According to r2SCAN meta-GGA, an O vacancy holding two H (charge +2) in amorphous Ga-Zn oxide (Ga:Zn = 5:1) (remark: not checked against measurements; a learned potential made the glass; without the cell's charged background, about 0.2 eV higher per unit of positive charge; with the core hole its sign may differ) has an initial-state O 1s core-electron binding energy shift (ΔCEBE) from the same atoms in the defect-free host, averaged over non-hydroxyl O within 4 Å of the defect, mean of 8 sites sampled of 0.23 eV, a lowest of 8 per-site averages of the initial-state O 1s XPS binding energy shift for non-hydroxyl oxygen within 4 Å of the defect, with respect to the same atoms in its absence of 0.14 eV and an initial-state O 1s BE shift (avg. over non-OH O within 4 Å of the defect vs. same atoms without it, max. of 8 sites) of 0.29 eV.
According to PBEsol ΔSCF on r²SCAN geometries, an O atom (bonded to 1 Hf at 2.04 Å and 2 Zr at 2.15 to 2.16 Å; 3.3 Å from the defect's centre; 3.6 Å into the orthorhombic Hf0.5Zr0.5O2 from the electrode's outer plane that the polarization points towards) at an O vacancy (2.0 Å into the orthorhombic Hf0.5Zr0.5O2 from the electrode's outer plane that the polarization points towards) in a stack of orthorhombic Hf0.5Zr0.5O2 between W(001) electrodes (remark: atoms' shifts narrowly missed their lab check; one small model of the interface; the shift's zero is unsure by a few tenths of an eV) has a ΔE_B(O 1s) relative to the mean defect-free o-Hf0.5Zr0.5O2 line at 3–5.5 Å from the metal of -0.31 eV, an initial-state part of the O 1s shift (relative to the mean line 3 to 5.5 Å from the metal in the orthorhombic Hf0.5Zr0.5O2 without the defect) of -0.14 eV and a final-state (screening) part of the O 1s shift (relative to the mean line 3 to 5.5 Å from the metal in the orthorhombic Hf0.5Zr0.5O2 without the defect) of -0.17 eV.
According to r²SCAN molecular dynamics, a recoiling Si atom in Si3N4 (β-Si3N4 structure, bonded to 4 N, 182-atom cell at 0 K, kicked along [-0.54 0.06 0.49 -1], 34° from pointing at a bonded neighbour, on a line that passes 0.3 Å from the Si atom 3.0 Å ahead) has a peak displacement of the struck atom (88.7 eV recoil) of 3.78 Å, a peak displacement of the struck atom (97.2 eV recoil) of 4.12 Å and a peak displacement of the struck atom (106 eV recoil) of 4.45 Å.
At the HSE06 hybrid DFT level, antimony incorporated on the germanium sublattice adjacent to arsenic incorporated on the germanium sublattice (Sb_{Ge}–As_{Ge}) in rutile GeO2 (global-minimum configuration found for each charge state) (remark: the pair may not be bound; not checked against measurements) shows an Ω_rel for q = +2 with E_F at the valence-band maximum of 6.6 Å³, a relaxation volume (charge state +2, electron reservoir at the CBM) of 23.5 Å³, a change in formation energy per unit tensile biaxial strain in the (001) plane for charge state +2 with the Fermi level at the valence band maximum of -123 meV/% and a dE^f/dε under [100] uniaxial tension, charge state +2, E_F = E_V of -34 meV/%.
According to HSE06 hybrid DFT, interstitial-type O defect near the boundary of non-crystalline Al2O3 on non-crystalline SiO2 (in amorphous SiO2, 0.7 Å from interface 2, coordinated by 1 Al and 1 Si in charge state +1 and by 1 Al and 1 Si in charge state -2) (remark: one site in one model; the defect moves or rebonds away from this site) has a total spin magnetic moment (q = +1) of 1 Bohr magnetons, a shortest bond length of the O atom, to Si, charge state +1 of 1.585 Å, a partial charge of the oxygen atom from intrinsic atomic orbitals, charge state +1 of -0.91 e and a largest Hirshfeld atomic magnetic moment, on O, in charge state +1 of 0.47 Bohr magnetons.
According to DD-PBE0 on HSE06 geometries, a missing nitrogen atom adjacent to zirconium incorporated on the aluminum sublattice (v_{N}–Zr_{Al}) in 2H-AlN (charge +1, spin 1/2, about Cs symmetry, nucleus: Al with 4 N at 1.88 to 1.96 Å, 4.75 Å from the atom with the most spin) (remark: the isotropic part lacks core polarization) has an a_iso(²⁷Al) of 7.35 MHz and a b(²⁷Al) = (A_∥ − A_iso)/2 of 0.95 MHz.
At the rev-vdW-DF2 level, the surface dissociation step SiFI3* + * → SiFI2* + I* on Co/Si-terminated CoSi2(110) shows a length of the breaking Si-I bond in the transition state of 2.76 Å, a ν‡ (magnitude of the imaginary frequency, fixed slab) of 87 cm-1, a net Bader charge of the adsorbate at the transition state of -0.20 e and a ΔE_ZPE‡ for the forward reaction of -0.03 eV.
According to r2SCAN meta-GGA, polar orthorhombic (Pca21) HfO2 with Mg on 6.25% of the cation sites and compensating vacancies on 3.12% of the O sites ((111) film with ε_xx = ε_yy = +2% in the film plane, one Hf30Mg2O62 SQS supercell, homogeneous reversal, former spacer layers carrying the polarization afterwards and former polar layers acting as spacers) (remark: the same calculation in r2SCAN+rVV10 missed its lab check; another path to the same state is lower; real films switch at far lower fields) has a theoretical intrinsic coercivity from the steepest slope of the polarization-reversal path, forward of 12.8 MV/cm and an intrinsic coercive field from the maximum slope of the switching path, backward of 10.3 MV/cm.
According to transition-state theory on HSE06-D3(BJ)//r²SCAN+rVV10, the etch step (*Ge)2(*GeH)Si(OH) + HF(g) + HF(g) → (*Ge)2SiF(OH) + *GeH2 + HF(g) (HF breaking the Si-Ge dimer bond, with a second HF as the proton's relay) on OH/H-terminated Si0.5Ge0.5(100) (OH on Si and H on Ge in each dimer, alternating sides of the row) (at the silicon atom that originally has one 1.66 Å Si-O bond and 2.39, 2.39 and 2.46 Å Si-Ge bonds, losing the 2.46 Å bond, 1.22 nm² per cell) (remark: r2SCAN+rVV10 missed its lab check on barriers; a higher saddle may lie on the way; one random arrangement of the alloy) has a log10 of the rate constant in s⁻¹ for reaction from the adsorbed state at 25 °C of -14.0, a log10 of the rate constant in s⁻¹ for reaction from the adsorbed state at 250 °C of -2.6 and a log10 of the rate constant in s⁻¹ for reaction from the adsorbed state at 600 °C of 3.6.
At the r²SCAN+rVV10 level, W-on-Hf substitution near the interface between an amorphous HfO2 overlayer and a WSe2 monolayer (3.4 Å into the amorphous HfO2 from interface 1, at a site bonded to 6 O, Fermi level at the VBM of monolayer WSe2, against bcc W and hcp Hf) (remark: one site in one model; not checked against measurements) shows a formation energy of the defect with charge q = +2 of 4.44 eV, a formation energy of the defect with charge q = +1 of 4.86 eV, a formation energy of the defect with charge q = 0 of 5.94 eV and a formation energy of the defect with charge q = -1 of 7.67 eV.
According to r²SCAN ΔSCF on r²SCAN+rVV10 geometries, a C atom (in C12H33HfN4, which has no bond to the surface; bonded to 3 H and N; C-N 1.45 Å; one of 3 alike) of reacted Hf(NEtMe)4 (turned into C12H33HfN4 (with H from the slab, with no bond to the surface)) on Ru(0001), with a full layer of H in fcc hollows (coverage 0.63 per nm²) (remark: not checked against measurements; other products may be lower) has an initial-state part of the C 1s shift (relative to C bonded to 3 H and N in gaseous Hf(NEtMe)4, a mean over 4 such atoms, after adding the adsorbate-free surface's work function) of 2.01 eV.
At the optB88-vdW on rev-vdW-DF2 geometries level, an ordered monolayer of the thiol C11H24OS (R-SH → RS* + ½ H2, R = 11-hydroxyundecyl) on clean Ta(110) (molecules packed at 4.35 per nm², 1 to a cell) (remark: not checked against measurements) shows a reaction energy per molecule relative to the uncoated surface and gas-phase molecules (negative = favorable) of -3.94 eV.
According to DD-PBE0 on HSE06 geometries, sulfur incorporated on the carbon sublattice adjacent to nitrogen incorporated on the carbon sublattice (S_{C}–N_{C}) in 4H-CSi (4H polytype, charge 0, spin 1/2, on the hexagonal site of C and the quasi-cubic site of C, about Cs symmetry, nucleus: C with 4 Si at 1.84 to 1.89 Å, 1.84 Å from the atom with the most spin) (remark: probably depends on the cell's size) has an atomic spin population (Voronoi partitioning) of 0.030 electrons.
At the ωB97M-V/SMD//B3LYP-D4 level, Sn–O bond scission in Sn(OH)3-OSn(OH)3, a molecular model of SnO2, via acidic hydrolysis with H3O⁺ in water (hydrolysis reaction, 2 additional explicit waters, etchant concentration 1 mol/L) (remark: this method missed its lab check; includes the metal's uptake of water; the metal may hold too few waters; forms with a further bridge, which can be much lower, were left out) shows a ΔE‡ for Sn–O cleavage relative to separated reactants of -110.8 kJ/mol.
According to r²SCAN on HSE06 geometries, gallium incorporated on the indium sublattice adjacent to carbon incorporated on the oxygen sublattice (Ga_{In}–C_{O}) in bixbyite In2O3 (charge +3, spin 1/2, on the In site with 6 O at a mean 2.19 Å, about C1 symmetry, nucleus: In with 5 O at 2.09 to 2.20 Å, with the most spin) (remark: probably depends on the cell's size) has a C_Q(¹¹⁵In) of 189 MHz and an atomic spin population (Voronoi partitioning) of 0.071 electrons.
At the r²SCAN with semicore states level, an O atom (bonded to 3 In and 1 Zn at 1.88 to 2.24 Å) in amorphous In-Ga-Zn oxide (In:Ga:Zn = 4:1:1) (defect-free, quenched sample 7) (remark: such values missed their lab check; a learned potential made the glass) shows a ¹⁷O quadrupole coupling C_Q (eQV_zz/h) of -1.11 MHz.
According to TASK, a near-interface V_Si at SiO2/4H-SiC(11-20) (interface 1, 2.3 Å deep in SiC (4H polytype), site with C coordination number 4) (remark: one site in one model; the defect moves or rebonds away from this site; the same calculation in HSE06 missed its lab check) has an effective correlation energy U_eff at charge state -2 of 1.41 eV.
At the rev-vdW-DF2//r²SCAN+rVV10 level, the etch step HF(g) → F (on 3 Zn) + H (on 1 O), with the surface's O-Zn parted (HF splitting its H-F bond, starting over Zn and O) on fluorinated wurtzite ZnO(10-10) (11.9 F nm⁻²) (1.34 nm² supercell) (remark: not checked against measurements; the surface is metastable, as it has a lower form) shows an E_ads = E(surface + reactant) − E(surface) − E(reactant) of -0.41 eV and a ΔE_rxn from isolated reactants to product of -0.76 eV.
According to DD-RSH-CAM, a nitrogen interstitial (N_{i}) in rhombohedral AlLaO3 (remark: a lower state may be missing; this method missed its lab check on levels) has a zero-phonon line for hole capture in charge state -1 of 3.52 eV, a relaxation energy for hole capture in charge state -1 of 1.36 eV, a mean energy of the phonons coupled to hole capture by a centre of charge -1 of 87 meV, a lower bound to the Huang-Rhys S factor for hole capture at a centre in charge state -1 of 15.7, a classical energy barrier for hole capture by multiphonon emission at charge -1 of 0.86 eV and an emission maximum assuming radiative hole capture by a center of charge -1 of 2.17 eV.
At the DD-PBE0 on HSE06 geometries level, a hydrogen interstitial adjacent to zirconium incorporated on the hafnium sublattice (H_{i}–Zr_{Hf}) in monoclinic HfO2 (P21/c, No. 14) (charge 0, spin 1/2, about C1 symmetry, nucleus: Hf with 7 O at 2.06 to 2.25 Å, 3.23 Å from the atom with the most spin) (remark: this charge is never the stable one) shows an atomic spin population (Voronoi partitioning) of 0.089 electrons.
At the r2SCAN meta-GGA level, an O atom (bonded to 1 In and 2 Ga; 2.92 Å from the defect) at interstitial H (charge -1; as a hydroxyl; nearest metals Ga at 2.4 Å, Ga at 2.6 Å, In at 2.6 Å, Ga at 2.7 Å and In at 3.0 Å) in amorphous In-Ga oxide (In:Ga = 1:2) (remark: not checked against measurements; a learned potential made the glass; metals trap two of the electrons, and in HSE06 such forms are almost never as stable as charge +1; without the cell's charged background, about 0.2 eV higher per unit of positive charge; with the core hole its sign may differ) shows an initial-state ΔBE(O 1s) vs. the O mean in the defect-free film of -0.27 eV and an initial-state contribution to the O 1s binding energy shift, referenced to the same atom with no defect present of -0.04 eV.
At the rev-vdW-DF2 level, the surface reaction SiH2I2(a) → SiH2I(a) + I(a) on the Si termination of Mo3Si(110) in the presence of 8.9 preadsorbed Si atoms per nm² (1.35 nm² surface supercell) (remark: not checked against measurements) shows a ΔE_rxn (species adsorbed separately) of -1.12 eV.
At the RPBE level, diffusion of the pair of substitutional Mg and a vacancy on Si sites along the (110) twin boundary in MnP-type NiSi (remark: not checked against measurements) shows an E_seg relative to the same defect in bulk NiSi (negative = bound) of -1.11 eV.
According to rev-vdW-DF2, the cyclo[CCH2CHCHCCH2CHCH] surface species on rhodium (100) (remark: this method missed its lab check) has a formation energy with CH4(g) and H2(g) as reference states of 6.53 eV.